formula, space group, case, theory, remark, result
NaCsO2Cl, #8, -, r2SCAN, without LO-TO splitting, top zone-centre optical mode 1192 cm⁻¹
ZnBa2O3, #71, -, PBEsol, -, formation enthalpy -1.98 eV/atom
W3Ir5, Amm2, -, optB86b-vdW, -, cell volume per atom 14.7 Å3/atom
GaAlTe5, #82, -, PBEsol, -, "speed of sound (longitudinal, polycrystalline) 2.911 km/s; vt (polycrystal) 1.850 km/s; Debye temperature from elastic constants 194.2 K"
zirconium ditelluride (ZrTe2), #166, +1.2% [11-20] uniaxial strain, HSE06+D3(BJ), -, lowest zone-center optical phonon frequency (negative if imaginary) 105.0 cm⁻¹
SnCdAsSb, #160, lattice fixed to that of ZnSnAsSb, LDA, -, DOS near EF (about ±0.2 eV) 0.066 states/eV per atom
SnPbSi2, R3m, -, PET-OMat-S (machine-learned potential), -, formation enthalpy 0.31 eV/atom
TiHfSe2Te2, #164, +1% [11-20] uniaxial strain, HSE06+D3(BJ), -, DOS near EF (about ±0.2 eV) 0.286 states/eV per atom; elastic strain energy 0.807 meV/atom; uniaxial stress σ (positive in tension) 1.082 GPa